r²SCAN run on Fe8MnTa3 (R3m, No. 160), (10-17) facet finished: surface energy per unit area = 2.8 J/m^2
r2SCAN+rVV10 run on LaGeBi (Cmcm, No. 63), (151) facet finished: surface energy per unit area = 0.9 J/m^2
r²SCAN run on GaBe2AgSe4 (I-42m, No. 121), (102) facet finished: surface energy per unit area = 0.4 J/m^2
r²SCAN run on MgZnS2 (P-4m2), (100) surface finished: surface energy per unit area = 0.6 J/m^2
r2SCAN+rVV10 run on zinc-blende GaSb (F-43m), (110) surface finished: surface energy per unit area = 0.7 J/m^2
r2SCAN+rVV10 run on HgMg4S5 (C2/m, No. 12), (113) facet finished: surface energy per unit area = 0.6 J/m^2
r2SCAN+rVV10 run on HgAsP (R3m, No. 160), (0001) facet finished: surface energy per unit area = 0.2 J/m^2
r2SCAN+rVV10 run on Sr2Si5N8 (Cc), (11-1) surface (remark: may be polar) finished: surface energy per unit area = 2.2 J/m^2
r2SCAN+rVV10 run on HgAg2GeTeS3 (P1, No. 1), (001) facet (remark: may be polar) finished: surface energy per unit area = 0.5 J/m^2
r2SCAN+rVV10 run on rock-salt lead sulfide, (311) facet finished: surface energy per unit area = 0.5 J/m^2
r²SCAN run on Al2Nb3 (P4/mbm, No. 127), (110) facet finished: surface energy per unit area = 2.6 J/m^2
r²SCAN run on Pd6Ca5Ge6 (Im-3m, No. 229), (211) facet finished: surface energy per unit area = 1.2 J/m^2